Formula & Symmetry & System & Method & Remark & Result \\
\hline
zirconium titanium nitride (ZrTiN2) & R-3m, no. 166 & under an applied pressure of 10 GPa & WC & - & near-Fermi-level density of states (DOS, window half-width ≈ 0.2 eV) 0.381 states/eV per atom \\
AsGa2In2P3 & R3m, no. 160 & uniaxially strained by +1.5% along [0001] & MACE-MPA-0 (machine-learned potential) & - & average volume per atom 24.6 Å³ per atom \\
bismuth ruthenium aluminum oxide (Bi2RuAlO6) & I4/m, no. 87 & - & DFT-r2SCAN & doubtful: it includes the strain energy of another functional's geometry & enthalpy of formation -1.62 eV atom⁻¹ \\
titanium aluminide & P-6m2, no. 187 & - & AM05 & - & average volume per atom 16.2 Å³ per atom \\
copper(I) sulfide & Pn-3m, no. 224 & -3% (001) biaxial strain & MACE-MPA-0 (machine-learned potential) & - & ΔE vs. the undeformed cell 0.726 meV per atom; direction-averaged in-plane stress σip (positive for tension) -0.163 GPa \\
Ge5Sn3 & P3m1, no. 156 & uniaxially strained by -2.4% along [0001] & PET-OMat-S (machine-learned potential) & - & average volume per atom 28.1 Å³ per atom \\
Cr2GeNd2S8 & Cmc21, no. 36 & - & DFT-PBE & - & lattice constant a 18.27 Å; b-axis length 5.772 Å; c-axis lattice parameter 10.48 Å \\
tantalum molybdenum carbide (Ta4MoC5) & R-3m, no. 166 & - & PET-MAD-S 1.6 (machine-learned potential) & - & average volume per atom 10.9 Å³ per atom \\
BIn2OV4 & P-3m1, no. 164 & - & DFT-r2SCAN & - & average volume per atom 13.9 Å³ per atom \\
GeO4Si & Fmmm, no. 69 & under an applied pressure of 6 GPa & DFT-PBE & - & conduction-band effective mass 0.54 m_e \\
AlGa3P2Sb2 & Pmm2, no. 25 & - & SevenNet-0 (machine-learned potential) & - & enthalpy of formation -0.26 eV atom⁻¹ \\
La2Ag2ZnSn & Pc & on the lattice of La2Pd2ZnSn & DFT-PBEsol & - & mean distance to the closest neighbouring atom 2.763 Å; mean distance between the silver site and the 3 closest atoms 2.691 Å \\